| Crystal | Case | Theory | Remark | Shortest P_ads–Mo_surf bond distance [Å] |
|---|---|---|---|---|
| PH$_{3}$(ads) on bare β-phase Mo$_{2}$N(001) | molecular adsorption, coverage 0.69 nm⁻² | rev-vdW-DF2 | the surface is metastable, as it has a lower form; at best metastable, as a reacted form is lower in r2SCAN+rVV10 | 2.48 |